Simulation summary

At the LAK level, Al4 N3 P1 (space group Pm3̄m, No. 221) shows a cell volume per atom of 10.4 Å^3/atom.